Simulation summary

Crystal; Symmetry; Case; Theory; Electron affinity [eV]; measured
Cu2SO4; Fddd, no. 70; freestanding sheet, thickness of 3 layers; r2SCAN+D4; 3.36; -
CdTiCl6; -; Hf substituting for Ti in a sheet, 1 in 4; DFT (r2SCAN); 5.75; -
Si2Ge2H; -; freestanding sheet, outermost H replaced by Br; DFT (r2SCAN); 4.91; -
BiSbSeTe2; P2_1/m, no. 11; freestanding sheet, layer count 1; r2SCAN+D3(BJ); 4.34; -
ordered Ge0.5SiSn0.5C; P3m1, no. 156; (11-20) face, 7.0 Å thick; DFT (PBE); 4.16; -
NaO3Cl; P21/m; (001) surface, 18.7 Å film; HSE06@PBE; 1.06; -
ZrO2; P4_2/nmc, no. 137; (100) face, 3.6 Å thick; DFT (PBE); 2.56; ZrO2 (phase not stated): electron affinity 2.07 eV
ZnGeN2; P21/c; (010) surface, 9.6 Å film; DFT (PBEsol); 4.42; -
alpha-MgCl2; R-3m; sheet, 1 layer; DFT-LDA; 2.51; -
ordered W0.5Mo0.5Se2; C2/m, no. 12; freestanding sheet, thickness of 2 layers; DFT-LDA; 4.22; -
PbSnI6; R3, no. 146; freestanding sheet, thickness of 2 layers; DFT (r2SCAN); 5.32; -
Ba2ZnO3; C2/c, no. 15; (001) face, 18.7 Å thick; HSE06@PBE; 1.40; -